- hexagonal EuPdP (P63/mmc, no. 194), (11-20) facet, d_slab = 6.2 Å: HSE maximum local spin moment 6.889 μ_B
- monoclinic PbMn2I6 (C2/m, no. 12), neutral iodine vacancy defect (next to 1 Mn and 2 Pb), 36 atoms per supercell: RS-DDH calculated HOMO-LUMO gap 1.337 eV, M_tot per cell 39 μ_B, maximum local spin moment 4.692 μ_B
- Ti3MoCo2SiGe2 (Pm): r²SCAN formation energy from the elements -0.6 eV atom⁻¹
- monoclinic Hf2VS3Se3 (Cm, no. 8): rVV10 magnetization M 0.1 μ_B/atom
- Ti2PdSiGe (Pmc21): r²SCAN DOS near EF (about ±0.4 eV) 0.579 states/eV per atom, Voigt–Reuss–Hill shear modulus 90.44 GPa, VRH Young's modulus 227.8 GPa, mixing energy relative to Ti2PdSi2 and Ti2PdGe2 in the P4/mbm structure 1.697 meV per atom, νH 0.259, longitudinal wave speed cL in a polycrystal 6.489 km s⁻¹
- CsCl-type CaHg: GGA-PBEsol average volume per atom 26 Å3/atom
- double perovskite LiLa2ReO6, neutral rhenium vacancy defect, 40 atoms per supercell: r²SCAN M_tot per cell 1 μ_B
- tetragonal K2Sc2Bi2Se (I4/mmm, no. 139), chlorine substitutional on selenium, on 1 of 5 sublattice sites: HSE (remark: doubtful: it includes the strain energy of another functional's geometry) substitutional energy 0.2 eV
- tetragonal ordered Ga2SiSe0.5S0.5 (I-4, no. 82): r²SCAN calculated band gap Eg 1.5 eV
- tetragonal In2AlAs2Sb (I-4m2, no. 119), (100) facet, d_slab = 6.5 Å: SCAN+rVV10 valence band maximum below the vacuum level 4.8 eV
- orthorhombic Ta5Cr (Cmmm, no. 65), neutral chromium vacancy defect, 24 atoms per supercell: r²SCAN DOS near EF (about ±0.4 eV) 1.099 states/eV per atom
- hexagonal CsMgI3 (P63/mmc, no. 194), (10-10) facet, d_slab = 7.0 Å: HSE conduction band minimum below the vacuum level 1.4 eV